{"compound": "Sc-doped InP (F-43m, 6.1×10²⁰ cm⁻³, 3.12% of In sites substituted)", "system": "periodic array of neutral dopants, at the undoped r2SCAN+rVV10 lattice, no spin-orbit coupling", "method": "HSE06 on r2SCAN geometries", "remark": "not checked against measurements", "mean energy of the lowest Sc d level in the conduction band (above the valence band edge) [eV]": 2.56, "bottom of the lowest Sc d level in the conduction band (above the valence band edge) [eV]": 2.56, "top of the lowest Sc d level in the conduction band (above the valence band edge) [eV]": 2.56, "filling of the lowest Sc d level in the conduction band [%]": 0.0, "share on Sc of the lowest Sc d level in the conduction band [%]": 46}